First-principles data

isolated Cu atom on suspended defect-free single-layer h-BN, strained 2% biaxially in tension, adsorption configuration, supercell of 72 atoms excluding the adatom
functional: HSE06+rVV10 on r2SCAN+rVV10 geometries
ε_HOMO relative to E_vac on the atom's side: -4.17 eV
LUMO energy relative to the vacuum level on the atom's side: -2.31 eV

individual Pd atom on a free-standing 1H-MoS₂ membrane with a single-atom Mo vacancy, adsorption configuration, supercell of 80 atoms excluding the adatom
functional: HSE06+rVV10 on r2SCAN+rVV10 geometries
ε_HOMO relative to E_vac on the atom's side: -5.76 eV
LUMO energy relative to the vacuum level on the atom's side: -4.84 eV

one iron atom on an unsupported 1H-MoTe₂ monolayer with a pair of tellurium vacancies stacked directly above one another in the two faces, adsorption configuration, supercell of 61 atoms excluding the adatom
functional: HSE06+rVV10 on r2SCAN+rVV10 geometries
ε_HOMO relative to E_vac on the atom's side: -5.05 eV
LUMO energy relative to the vacuum level on the atom's side: -3.93 eV

one Au atom on free-standing pristine monolayer 1H-MoS₂, at 4% biaxial tension, adsorption configuration, supercell of 81 atoms excluding the adatom
functional: HSE06+rVV10 on r2SCAN+rVV10 geometries
ε_HOMO relative to E_vac on the atom's side: -5.21 eV
LUMO energy relative to the vacuum level on the atom's side: -5.00 eV

one Ag atom on defective free-standing monolayer 1H-MoS₂ (a single V_S in the upper face) under 6% biaxial tension, where the adatom comes to rest from above, 2D periodic sheet model with 80 atoms
functional: HSE06+rVV10 on r2SCAN+rVV10 geometries
ε_HOMO relative to E_vac on the atom's side: -5.94 eV
LUMO energy relative to the vacuum level on the atom's side: -5.13 eV

one lithium atom on an unsupported, defect-free monolayer of 1T-HfS₂, adsorption configuration, supercell of 48 atoms excluding the adatom
functional: r2SCAN+rVV10
remark: the spin state depends on the k-mesh
ε_HOMO relative to E_vac on the atom's side: -4.70 eV
LUMO energy relative to the vacuum level on the atom's side: -4.63 eV

one Mg atom on a substrate-free 1H-MoTe₂ single layer with an isolated Te vacancy in the upper atomic plane of Te, where the adatom comes to rest from above, 2D periodic sheet model with 62 atoms
functional: HSE06+rVV10 on r2SCAN+rVV10 geometries
ε_HOMO relative to E_vac on the atom's side: -5.15 eV
LUMO energy relative to the vacuum level on the atom's side: -3.82 eV

single strontium adatom on suspended monolayer WS₂ (1H polytype) without defects, adsorption configuration, supercell of 81 atoms excluding the adatom
functional: r2SCAN+rVV10
remark: the spin state depends on the k-mesh
ε_HOMO relative to E_vac on the atom's side: -3.48 eV
LUMO energy relative to the vacuum level on the atom's side: -3.42 eV

single Mn atom on S-deficient freestanding monolayer 1T-HfS₂, one S atom removed from the top surface, where the adatom comes to rest from above, 2D periodic sheet model with 47 atoms
functional: HSE06+rVV10 on r2SCAN+rVV10 geometries
remark: the spin state depends on the k-mesh
ε_HOMO relative to E_vac on the atom's side: -4.96 eV
LUMO energy relative to the vacuum level on the atom's side: -4.57 eV

one Mo atom on free-standing monolayer h-BN with a four-atom hole (one N and its three neighbours) whose 6 rim atoms each carry one H, where it lands, in a periodic sheet of 74 atoms
functional: HSE06+rVV10 on r2SCAN+rVV10 geometries
ε_HOMO relative to E_vac on the atom's side: -4.81 eV
LUMO energy relative to the vacuum level on the atom's side: -2.14 eV

one Ni atom on a substrate-free 1H-MoTe₂ single layer with an isolated Te vacancy in the upper atomic plane of Te, where the adatom comes to rest from above, 2D periodic sheet model with 62 atoms
functional: r2SCAN+rVV10
ε_HOMO relative to E_vac on the atom's side: -5.01 eV
LUMO energy relative to the vacuum level on the atom's side: -4.17 eV

individual Sn atom on a free-standing 1H-MoSe₂ membrane with a single-atom Mo vacancy, adsorption configuration, supercell of 80 atoms excluding the adatom
functional: r2SCAN+rVV10
ε_HOMO relative to E_vac on the atom's side: -5.10 eV
LUMO energy relative to the vacuum level on the atom's side: -4.75 eV

one Ni atom on free-standing pristine monolayer 1H-WSe2, at 6% biaxial tension, where it lands, in a periodic sheet of 81 atoms
functional: r2SCAN+rVV10
ε_HOMO relative to E_vac on the atom's side: -5.32 eV
LUMO energy relative to the vacuum level on the atom's side: -4.52 eV

one Nb atom on a substrate-free 1H-WS₂ single layer with an isolated S vacancy in the upper atomic plane of S, where the adatom comes to rest from above, 2D periodic sheet model with 80 atoms
functional: HSE06+rVV10 on r2SCAN+rVV10 geometries
ε_HOMO relative to E_vac on the atom's side: -5.23 eV
LUMO energy relative to the vacuum level on the atom's side: -3.59 eV

single potassium adatom on suspended monolayer WSe₂ (1H polytype) without defects, adsorption configuration, supercell of 81 atoms excluding the adatom
functional: r2SCAN+rVV10
remark: the spin state depends on the k-mesh
ε_HOMO relative to E_vac on the atom's side: -2.73 eV
LUMO energy relative to the vacuum level on the atom's side: -2.66 eV

single Hf atom on freestanding pristine monolayer GaS, adsorption configuration, supercell of 64 atoms excluding the adatom
functional: r2SCAN+rVV10
ε_HOMO relative to E_vac on the atom's side: -4.03 eV
LUMO energy relative to the vacuum level on the atom's side: -3.54 eV

one Rh atom on free-standing pristine monolayer 1T-HfSe2, where it lands, in a periodic sheet of 48 atoms
functional: r2SCAN+rVV10
ε_HOMO relative to E_vac on the atom's side: -5.43 eV
LUMO energy relative to the vacuum level on the atom's side: -5.21 eV

one titanium atom on an unsupported 1H-WS₂ monolayer with a pair of sulfur vacancies stacked directly above one another in the two faces, adsorption configuration, supercell of 79 atoms excluding the adatom
functional: HSE06+rVV10 on r2SCAN+rVV10 geometries
ε_HOMO relative to E_vac on the atom's side: -5.66 eV
LUMO energy relative to the vacuum level on the atom's side: -3.80 eV

one Rh atom on free-standing monolayer 1H-MoSe2 with one Se vacancy in the upper face, where it lands from above, in a periodic sheet of 80 atoms
functional: HSE06+rVV10 on r2SCAN+rVV10 geometries
ε_HOMO relative to E_vac on the atom's side: -5.69 eV
LUMO energy relative to the vacuum level on the atom's side: -4.16 eV

one lithium atom on an unsupported, defect-free monolayer of 1T-PtS₂, adsorption configuration, supercell of 48 atoms excluding the adatom
functional: r2SCAN+rVV10
remark: the spin state depends on the k-mesh
ε_HOMO relative to E_vac on the atom's side: -4.44 eV
LUMO energy relative to the vacuum level on the atom's side: -4.11 eV

single Cu atom on S-deficient freestanding monolayer 1T-ZrS₂, one S atom removed from the top surface, where the adatom comes to rest from above, 2D periodic sheet model with 47 atoms
functional: r2SCAN+rVV10
remark: the spin state depends on the k-mesh
ε_HOMO relative to E_vac on the atom's side: -5.20 eV
LUMO energy relative to the vacuum level on the atom's side: -5.09 eV

single Al atom on Se-deficient freestanding monolayer 1T-PtSe₂, one Se atom removed from the top surface, where the adatom comes to rest from above, 2D periodic sheet model with 47 atoms
functional: HSE06+rVV10 on r2SCAN+rVV10 geometries
ε_HOMO relative to E_vac on the atom's side: -5.45 eV
LUMO energy relative to the vacuum level on the atom's side: -5.13 eV

one molybdenum atom on an unsupported 1H-WS₂ monolayer with a pair of sulfur vacancies stacked directly above one another in the two faces, adsorption configuration, supercell of 79 atoms excluding the adatom
functional: r2SCAN+rVV10
ε_HOMO relative to E_vac on the atom's side: -5.13 eV
LUMO energy relative to the vacuum level on the atom's side: -4.35 eV

one Pb atom on a substrate-free 1H-WSe₂ single layer with an isolated Se vacancy in the upper atomic plane of Se, where the adatom comes to rest from above, 2D periodic sheet model with 80 atoms
functional: r2SCAN+rVV10
ε_HOMO relative to E_vac on the atom's side: -4.92 eV
LUMO energy relative to the vacuum level on the atom's side: -4.34 eV

single Ag atom on free-standing monolayer 1H-WSe₂ with a V_WSe3 vacancy complex (one W and three neighbouring Se, cut from the upper face), where the adatom comes to rest from above, 2D periodic sheet model with 77 atoms
functional: r2SCAN+rVV10
ε_HOMO relative to E_vac on the atom's side: -4.88 eV
LUMO energy relative to the vacuum level on the atom's side: -4.52 eV

free-standing h-BN monolayer with one six-membered ring removed, plus one Pd adatom, adsorption configuration, supercell of 66 atoms excluding the adatom
functional: HSE06+rVV10 on r2SCAN+rVV10 geometries
ε_HOMO relative to E_vac on the atom's side: -5.98 eV
LUMO energy relative to the vacuum level on the atom's side: -2.67 eV

lone vanadium atom on a free-standing one-layer 1H-MoSe₂ membrane with one missing Se atom in the top face, where the adatom comes to rest from above, 2D periodic sheet model with 80 atoms
functional: r2SCAN+rVV10
ε_HOMO relative to E_vac on the atom's side: -5.11 eV
LUMO energy relative to the vacuum level on the atom's side: -4.09 eV

single Al atom on S-deficient freestanding monolayer 1T-PtS₂, one S atom removed from the top surface, where the adatom comes to rest from above, 2D periodic sheet model with 47 atoms
functional: HSE06+rVV10 on r2SCAN+rVV10 geometries
ε_HOMO relative to E_vac on the atom's side: -6.04 eV
LUMO energy relative to the vacuum level on the atom's side: -5.61 eV

individual Hf atom on a free-standing 1H-WSe₂ membrane with a single-atom W vacancy, where the adatom comes to rest from above, 2D periodic sheet model with 80 atoms
functional: HSE06+rVV10 on r2SCAN+rVV10 geometries
ε_HOMO relative to E_vac on the atom's side: -5.53 eV
LUMO energy relative to the vacuum level on the atom's side: -4.95 eV

single Na atom on freestanding pristine hexagonal bilayer SiO₂, adsorption configuration, supercell of 84 atoms excluding the adatom
functional: r2SCAN+rVV10
ε_HOMO relative to E_vac on the atom's side: -2.51 eV
LUMO energy relative to the vacuum level on the atom's side: -2.27 eV

one K atom on free-standing pristine monolayer 1T-SnS2, where it lands, in a periodic sheet of 48 atoms
functional: HSE06+rVV10 on r2SCAN+rVV10 geometries
remark: the spin state depends on the k-mesh
ε_HOMO relative to E_vac on the atom's side: -4.08 eV
LUMO energy relative to the vacuum level on the atom's side: -3.80 eV

one Sn atom on free-standing monolayer 1H-MoS2 with one S vacancy in the upper face, where it lands from above, in a periodic sheet of 80 atoms
functional: HSE06+rVV10 on r2SCAN+rVV10 geometries
ε_HOMO relative to E_vac on the atom's side: -5.99 eV
LUMO energy relative to the vacuum level on the atom's side: -4.84 eV